Calculated properties

FeCo7Pd4 [P3m1], Zn substituting for Co (site 1 of 7), 3.57% Zn; r2SCAN; D(E) averaged from about 0.4 eV below to about 0.4 eV above E$_{F}$: 0.750 states/eV per atom; spin polarization P close to the Fermi level: -59.99 %; net spin magnetization integrated over the cell: 66.18 μ_B; largest local spin magnetic moment μ$_{spin}$: 2.902 μ_B
V$_{6}$Fe$_{7}$ [R$\bar{3}$m, #166]; r²SCAN+rVV10 (remark: doubtful); magnetic moment: 0.93 μ_B/atom
VMoSi$_{2}$Ge$_{2}$ [Aem2, #39]; LDA; cell volume per atom: 13.5 Å3/atom
Au$_{4}$In [C2/m, #12], point defect Kr$_\text{i}^{×}$, indium-rich, 30 atoms/cell; r2SCAN; formation energy E$_{f}$: 5.88 eV